Computed values

## CoNi2Al2(10-11) [No. 166], 9.1 Å slab
HSE12s results
calculated energy band gap: 0.00 eV